Relaxed structures from a DFT study of the In vacancy at the P core of the 90° Shockley partial in InP (F-43m)

They can include metastable forms and reference structures, such as a clean host or a free molecule. Learned potentials proposed many of the starting structures, and made any amorphous part.

The defect in the dipole's cell (In287P288, charge -1), relaxed in r2SCAN:
575
Lattice="20.4103 -20.5032 0.021 22.9027 20.5032 -0.0398 0 0 16.707" pbc="T T T"
P 11.425 -10.624 0.009
In 21.094 -9.82 0.005
P 21.15 -7.258 0.009
P 28.29 -7.295 0.006
In 30.695 -6.487 0.013
In 8.946 -6.356 0.009
In 16.352 -6.381 0.002
In 23.56 -6.393 0.01
P 30.77 -3.934 0.017
P 8.842 -3.802 0.01
P 16.514 -3.829 0.002
P 23.727 -3.83 0.016
In 18.967 -2.976 0.019
In 26.139 -2.947 0.013
P 19.428 -0.446 0.019
P 26.827 -0.44 -0.001
In 1.054 0.422 0.006
In 8.167 0.401 0.036
In 21.851 0.435 0.034
P 22.096 2.99 0.01
P 29.491 2.973 0.005
P 36.862 2.969 0.005
In 17.385 3.891 0.003
In 24.516 3.857 0.02
P 17.444 6.434 0.003
P 24.613 6.417 0.003
P 31.894 6.429 0.009
In 19.834 7.28 -0.005
In 27.039 7.258 0.014
In 34.318 7.298 -0.014
P 12.64 9.768 -0.013
P 19.835 9.833 -0.008
P 27.055 9.825 -0.01
In 15.05 10.56 -0.008
In 22.23 10.696 -0.016
In 29.472 10.696 -0.003
P 15.024 13.095 0.005
P 22.165 13.256 -0.028
P 29.431 13.26 -0.026
In 24.572 14.108 -0.031
P 3.489 -0.441 0.066
In 33.194 -3.211 0.181
In 14.562 0.583 0.203
In 31.977 3.863 0.176
P 33.757 -0.737 0.965
In 12.063 0.585 1.462
P 35.85 -0.667 1.779
P 12.761 -3.706 1.929
In 12.678 -6.284 2.029
In 36.513 -3.162 2.046
P 11.427 3.028 2.013
In 35.452 3.823 2.046
In 6.742 3.885 2.034
In 9.054 7.262 2.032
In 23.19 17.517 2.044
P 17.598 -17.504 2.087
In 20.009 -16.652 2.093
P 19.9 -14.096 2.092
P 27.07 -14.072 2.07
In 15.053 -13.219 2.09
In 22.307 -13.247 2.092
P 22.281 -10.689 2.092
P 29.431 -10.701 2.082
P 15.058 -10.644 2.088
In 31.839 -9.927 2.091
In 17.482 -9.799 2.095
In 24.68 -9.831 2.094
In 10.217 -9.743 2.109
P 31.824 -7.392 2.098
P 24.719 -7.277 2.096
P 10.232 -7.156 2.097
P 17.543 -7.235 2.104
In 34.243 -6.701 2.145
In 19.972 -6.388 2.103
In 27.118 -6.445 2.094
P 27.211 -3.892 2.098
P 5.204 -3.81 2.1
P 20.152 -3.829 2.115
In 29.604 -3.121 2.11
In 22.589 -2.953 2.116
In 7.632 -2.911 2.138
In 15.297 -2.922 2.065
P 15.931 -0.437 2.127
P 23.087 -0.421 2.107
In 4.749 0.425 2.131
In 18.311 0.423 2.123
In 25.579 0.426 2.097
In 40.76 0.445 2.059
P 33.154 2.754 2.102
P 4.375 2.973 2.07
P 18.522 2.981 2.091
P 25.752 2.987 2.089
In 28.213 3.79 2.097
In 13.79 3.931 2.051
In 20.915 3.855 2.097
P 21.011 6.413 2.087
P 28.271 6.374 2.086
P 35.546 6.409 2.053
P 13.841 6.464 2.083
In 16.247 7.252 2.094
In 23.414 7.28 2.088
In 30.699 7.258 2.122
P 16.238 9.797 2.107
P 23.435 9.842 2.075
P 30.707 9.842 2.085
In 18.625 10.66 2.083
In 25.848 10.699 2.076
P 18.565 13.214 2.077
P 25.801 13.263 2.062
In 20.949 14.094 2.064
In 28.218 14.133 2.068
P 20.801 16.652 2.05
P 22.772 20.06 2.052
P 34.245 -4.2 2.216
P 30.406 -0.66 2.163
P 7.209 -0.376 2.254
P 32.534 -0.498 2.825
P 12.328 -0.415 3.862
In 32.949 -2.955 3.989
In 36.902 0.44 4.023
In 39.994 -2.957 4.143
In 11.648 -2.879 4.09
P 39.434 -0.428 4.071
P 14.931 2.969 4.125
P 36.803 2.994 4.099
P 7.87 3.099 4.143
In 31.958 3.712 4.113
In 39.242 3.836 4.121
In 10.264 3.927 4.112
P 10.252 6.468 4.121
In 34.309 7.259 4.143
P 22.158 13.238 4.15
In 24.561 14.096 4.148
P 24.411 16.652 4.134
P 21.211 -17.517 4.178
In 23.613 -16.662 4.183
P 16.267 -14.1 4.174
P 23.5 -14.106 4.18
In 18.686 -13.245 4.18
In 25.896 -13.249 4.176
P 11.425 -10.655 4.189
P 18.683 -10.682 4.178
P 25.858 -10.695 4.18
In 28.255 -9.859 4.176
In 13.838 -9.752 4.169
In 21.097 -9.824 4.182
P 21.167 -7.262 4.184
P 28.268 -7.314 4.183
P 13.87 -7.167 4.151
In 30.675 -6.54 4.191
In 16.324 -6.356 4.186
In 23.576 -6.386 4.19
In 9.027 -6.225 4.189
P 30.682 -4.01 4.198
P 37.655 -3.896 4.184
P 16.456 -3.793 4.195
P 23.767 -3.829 4.197
P 9.06 -3.619 4.197
In 3.914 -2.987 4.179
In 18.93 -2.96 4.188
In 26.189 -2.954 4.222
P 3.496 -0.446 4.176
P 19.414 -0.432 4.244
P 26.774 -0.437 4.202
In 1.084 0.431 4.153
In 14.729 0.397 4.202
In 21.856 0.434 4.191
P 29.449 2.949 4.191
P 22.113 2.99 4.175
In 17.321 3.825 4.17
In 24.536 3.854 4.171
P 31.907 6.327 4.2
P 17.413 6.383 4.181
P 24.63 6.42 4.166
In 19.807 7.249 4.174
In 12.651 7.272 4.17
In 27.055 7.273 4.16
P 12.635 9.81 4.173
P 19.823 9.806 4.167
P 27.084 9.848 4.157
In 15.044 10.598 4.212
In 22.218 10.679 4.163
In 29.505 10.741 4.167
P 29.504 13.325 4.151
In 17.362 14.051 4.165
In 29.297 0.392 4.273
P 15.005 13.135 4.252
In 8.344 0.579 4.384
In 10.836 0.58 5.653
P 35.775 -0.498 6.101
In 40.734 0.433 6.142
P 17.575 -17.511 6.248
P 34.014 -3.824 6.238
In 36.385 -3.015 6.213
In 25.479 0.441 6.234
P 11.43 3.028 6.177
In 13.824 3.845 6.228
In 28.185 3.84 6.245
In 35.567 3.776 6.239
P 13.836 6.401 6.24
P 35.522 6.363 6.234
In 9.062 7.27 6.221
P 23.433 9.827 6.248
In 25.846 10.68 6.244
P 18.57 13.203 6.243
P 25.792 13.243 6.232
In 20.947 14.099 6.232
In 28.207 14.11 6.232
P 20.794 16.66 6.205
In 23.184 17.527 6.216
P 22.779 20.075 6.191
In 19.994 -16.66 6.261
P 19.896 -14.1 6.268
P 27.076 -14.071 6.276
In 15.035 -13.244 6.257
In 22.306 -13.245 6.269
P 15.043 -10.668 6.251
P 22.288 -10.682 6.271
P 29.447 -10.686 6.263
In 31.851 -9.879 6.281
In 10.216 -9.757 6.273
In 17.471 -9.821 6.262
In 24.689 -9.809 6.264
P 17.538 -7.257 6.258
P 31.825 -7.341 6.295
P 10.23 -7.168 6.274
P 24.751 -7.25 6.275
In 19.965 -6.404 6.266
In 27.158 -6.391 6.277
In 34.164 -6.396 6.273
In 12.674 -6.292 6.263
P 5.184 -3.839 6.257
P 20.137 -3.847 6.262
P 27.347 -3.832 6.298
P 12.749 -3.707 6.272
In 22.567 -2.971 6.267
In 29.772 -2.967 6.315
In 7.599 -2.917 6.262
In 15.264 -2.911 6.305
P 30.611 -0.5 6.342
P 6.969 -0.43 6.32
P 23.042 -0.437 6.264
In 4.594 0.421 6.298
In 18.157 0.426 6.314
P 33.126 2.874 6.34
P 4.371 2.981 6.256
P 18.502 2.973 6.26
P 25.735 2.996 6.258
In 20.909 3.837 6.256
In 6.748 3.881 6.258
P 21.01 6.399 6.258
P 28.253 6.406 6.256
In 16.232 7.233 6.272
In 30.691 7.243 6.263
In 23.416 7.264 6.253
P 16.241 9.781 6.29
P 30.708 9.829 6.253
In 18.628 10.651 6.255
P 15.689 -0.377 6.422
In 33.328 0.35 6.822
P 10.567 -0.433 8.037
In 37.151 0.392 8.095
P 39.583 -0.444 8.243
P 21.197 -17.522 8.35
In 25.883 -13.211 8.348
In 13.838 -9.802 8.345
In 28.268 -9.834 8.349
P 13.897 -7.229 8.325
P 37.612 -3.909 8.281
P 16.503 -3.842 8.349
In 26.138 -2.96 8.346
In 11.269 -2.901 8.262
P 19.412 -0.456 8.348
P 26.635 -0.43 8.329
In 21.827 0.435 8.329
In 29.114 0.409 8.252
P 36.828 2.939 8.32
P 7.929 2.98 8.324
P 22.099 2.986 8.347
P 15.013 3.097 8.338
In 39.247 3.842 8.305
In 10.293 3.887 8.276
In 24.522 3.852 8.343
P 10.253 6.435 8.302
P 24.615 6.412 8.346
In 12.656 7.243 8.324
In 34.301 7.241 8.327
In 19.841 7.278 8.349
In 27.038 7.257 8.347
P 12.641 9.785 8.332
P 19.839 9.831 8.345
P 27.056 9.823 8.338
In 15.018 10.667 8.342
In 22.234 10.693 8.336
In 29.477 10.68 8.341
P 14.951 13.228 8.343
P 29.435 13.247 8.326
P 22.166 13.253 8.32
In 17.348 14.045 8.311
In 24.571 14.105 8.32
P 24.425 16.663 8.302
In 19.562 17.51 8.279
In 23.596 -16.664 8.358
P 16.258 -14.098 8.351
P 23.499 -14.104 8.357
In 18.68 -13.244 8.355
P 11.413 -10.672 8.365
P 18.67 -10.681 8.356
P 25.864 -10.662 8.355
In 21.087 -9.826 8.356
P 21.147 -7.265 8.36
P 28.291 -7.283 8.369
In 30.688 -6.468 8.388
In 8.946 -6.361 8.364
In 16.34 -6.396 8.35
In 23.558 -6.397 8.358
P 30.777 -3.919 8.429
P 8.845 -3.805 8.365
P 23.725 -3.838 8.359
In 3.936 -2.975 8.351
In 18.954 -2.987 8.355
P 3.486 -0.44 8.416
In 1.052 0.423 8.351
In 8.172 0.405 8.393
P 29.362 2.963 8.353
In 31.832 3.753 8.411
In 17.392 3.887 8.355
P 31.882 6.342 8.369
P 17.451 6.431 8.355
In 33.164 -3.11 8.557
In 14.569 0.582 8.557
P 33.812 -0.654 9.284
In 12.07 0.587 9.816
P 35.899 -0.619 10.096
P 12.762 -3.714 10.281
P 17.588 -17.51 10.423
In 20.003 -16.658 10.438
P 19.894 -14.102 10.44
P 27.074 -14.071 10.421
In 15.016 -13.27 10.444
In 22.302 -13.25 10.443
P 15.031 -10.687 10.442
P 22.277 -10.692 10.443
P 29.44 -10.696 10.432
In 31.853 -9.924 10.443
In 17.459 -9.827 10.446
In 24.677 -9.828 10.446
P 24.716 -7.274 10.449
P 10.23 -7.17 10.449
In 19.951 -6.406 10.449
In 12.675 -6.294 10.38
P 5.203 -3.811 10.448
In 36.482 -3.126 10.414
In 22.547 -2.971 10.443
In 15.297 -2.927 10.416
P 29.994 -0.498 10.45
P 22.96 -0.43 10.441
In 25.393 0.448 10.398
In 40.733 0.437 10.361
P 4.377 2.974 10.42
P 11.432 3.031 10.364
P 18.531 2.971 10.44
P 25.713 2.995 10.444
In 35.506 3.714 10.417
In 20.927 3.842 10.446
In 6.744 3.886 10.386
In 13.795 3.933 10.401
P 35.495 6.316 10.412
P 21.019 6.402 10.437
P 28.246 6.397 10.445
P 13.844 6.466 10.431
In 9.058 7.267 10.383
In 16.245 7.268 10.429
In 23.421 7.269 10.44
P 16.231 9.818 10.422
P 23.438 9.833 10.426
P 30.706 9.823 10.434
In 18.623 10.669 10.426
In 25.849 10.692 10.427
P 18.554 13.225 10.408
P 25.801 13.257 10.412
In 20.941 14.095 10.403
In 28.217 14.131 10.415
P 20.783 16.653 10.37
In 23.176 17.515 10.38
P 22.752 20.059 10.385
In 10.215 -9.761 10.458
P 31.842 -7.391 10.45
P 17.522 -7.259 10.454
In 34.221 -6.56 10.529
In 27.116 -6.428 10.452
P 27.22 -3.873 10.452
P 20.118 -3.846 10.458
In 29.611 -3.038 10.483
In 7.631 -2.911 10.489
P 15.939 -0.443 10.479
In 4.745 0.425 10.482
In 18.324 0.412 10.472
In 28.163 3.829 10.457
In 30.682 7.236 10.462
P 7.206 -0.376 10.606
P 33.001 2.875 10.573
P 34.154 -4.03 10.682
In 32.297 0.417 11.042
P 12.335 -0.415 12.215
In 11.651 -2.879 12.441
P 39.487 -0.438 12.417
In 36.992 0.419 12.375
P 21.204 -17.523 12.524
In 23.607 -16.67 12.532
P 16.262 -14.109 12.527
P 23.493 -14.115 12.53
In 18.682 -13.253 12.529
In 25.89 -13.263 12.526
P 11.42 -10.671 12.54
P 18.671 -10.691 12.53
P 25.846 -10.71 12.531
In 28.244 -9.887 12.526
In 13.834 -9.762 12.521
In 21.084 -9.836 12.531
P 21.139 -7.277 12.534
P 28.243 -7.346 12.537
P 13.865 -7.175 12.503
In 30.657 -6.614 12.539
In 16.319 -6.363 12.538
In 23.543 -6.407 12.534
In 9.027 -6.224 12.537
P 30.632 -4.09 12.537
P 23.69 -3.851 12.54
P 37.673 -3.895 12.519
P 16.45 -3.799 12.549
P 9.061 -3.618 12.547
In 3.909 -2.988 12.523
In 18.923 -2.967 12.544
In 26.094 -2.99 12.537
P 3.484 -0.448 12.522
P 26.443 -0.443 12.545
In 1.065 0.425 12.494
In 28.819 0.429 12.483
P 14.934 2.967 12.476
P 22.108 2.985 12.541
P 36.822 2.969 12.486
P 7.87 3.096 12.495
In 17.327 3.819 12.514
In 24.528 3.849 12.545
In 39.262 3.831 12.472
In 10.264 3.924 12.462
P 17.415 6.38 12.513
P 24.626 6.416 12.531
P 10.252 6.465 12.472
In 19.811 7.243 12.521
In 34.309 7.242 12.51
In 12.653 7.264 12.521
In 27.047 7.275 12.536
P 12.641 9.8 12.523
P 19.823 9.803 12.508
P 27.08 9.85 12.517
In 15.05 10.586 12.536
In 22.219 10.676 12.51
In 29.5 10.745 12.51
P 22.154 13.238 12.49
P 29.502 13.328 12.498
In 17.376 14.049 12.513
In 24.558 14.095 12.494
P 24.405 16.652 12.472
In 19.606 17.531 12.464
P 19.404 -0.438 12.611
In 14.74 0.394 12.556
In 21.842 0.431 12.578
P 29.357 2.948 12.569
P 31.878 6.363 12.58
P 15.025 13.121 12.564
In 8.342 0.576 12.735
In 31.846 3.782 12.668
In 32.922 -3.141 12.764
P 32.247 -0.664 13.504
In 10.836 0.576 14.003
P 30.197 -0.66 14.366
P 36.023 -0.498 14.545
In 40.743 0.431 14.515
P 11.428 3.025 14.529
P 22.787 20.072 14.55
P 17.579 -17.515 14.606
In 19.998 -16.667 14.613
P 19.892 -14.108 14.618
P 27.07 -14.081 14.628
In 22.3 -13.258 14.62
In 15.064 -13.218 14.618
P 22.271 -10.698 14.622
P 29.441 -10.704 14.615
P 15.054 -10.648 14.606
In 31.849 -9.914 14.636
In 17.48 -9.811 14.618
In 24.669 -9.839 14.616
In 10.218 -9.744 14.623
P 31.84 -7.378 14.642
P 24.703 -7.285 14.624
P 10.232 -7.158 14.623
P 17.538 -7.25 14.614
In 27.105 -6.463 14.627
In 19.963 -6.401 14.624
In 12.677 -6.286 14.615
P 27.19 -3.91 14.632
P 5.179 -3.838 14.605
P 20.127 -3.845 14.625
P 12.753 -3.702 14.626
In 29.587 -3.157 14.619
In 22.552 -2.97 14.638
In 36.489 -3.042 14.603
In 7.596 -2.918 14.612
In 4.585 0.416 14.646
P 4.364 2.976 14.607
P 18.498 2.977 14.616
P 25.727 3.001 14.647
In 13.822 3.839 14.579
In 20.906 3.836 14.622
In 35.632 3.842 14.627
In 6.743 3.873 14.609
P 13.834 6.394 14.594
P 21.005 6.4 14.614
P 28.249 6.404 14.631
P 35.552 6.411 14.602
In 16.237 7.21 14.609
In 9.057 7.254 14.574
In 23.411 7.266 14.615
In 30.668 7.294 14.641
P 16.251 9.754 14.612
P 23.428 9.829 14.602
P 30.699 9.867 14.605
In 18.632 10.64 14.6
In 25.842 10.684 14.602
P 18.583 13.193 14.586
P 25.787 13.247 14.585
In 20.958 14.095 14.582
In 28.204 14.112 14.581
P 20.812 16.656 14.553
In 23.199 17.525 14.565
In 34.232 -6.579 14.666
P 34.196 -4.039 14.73
In 15.269 -2.909 14.662
P 6.963 -0.432 14.669
P 23.029 -0.438 14.668
In 18.165 0.427 14.686
In 25.458 0.451 14.707
In 28.177 3.833 14.664
P 15.695 -0.375 14.781
P 33.203 2.982 14.768
In 33.734 0.508 15.232
P 10.563 -0.433 16.387
In 11.268 -2.899 16.614
In 37.246 0.424 16.579
In 10.288 3.878 16.63
P 21.195 -17.524 16.708
In 23.595 -16.668 16.713
P 16.28 -14.082 16.708
P 23.496 -14.108 16.71
In 18.697 -13.235 16.709
In 25.881 -13.217 16.701
P 18.679 -10.671 16.711
P 25.86 -10.669 16.706
In 13.853 -9.774 16.701
In 28.265 -9.846 16.7
P 13.907 -7.206 16.68
P 37.695 -3.941 16.657
In 3.939 -2.977 16.707
P 39.648 -0.452 16.651
In 29.384 0.415 16.68
P 7.923 2.975 16.678
P 15.007 3.097 16.693
In 39.27 3.857 16.67
P 10.246 6.424 16.657
In 12.649 7.227 16.68
In 17.384 14.013 16.673
P 24.426 16.666 16.661
In 19.625 17.502 16.652
